DFT results

HISS gives ordered Cd0.25Zn0.75Se0.5Te0.5(010) surface (space group Cm, No. 8) (6.3 Å slab) an EA of 3.30 eV.

DFT-r2SCAN predicts that a sheet of Au2F8Sn has an EA of 7.23 eV.

optB88-vdW gives Mg2O3Sr(100) surface (space group Immm, No. 71) (10.0 Å slab) an EA of 1.78 eV.

DFT-r2SCAN gives the (110) surface of Cd2OS (space group I-42d) (3.9 Å film) an EA of 4.14 eV.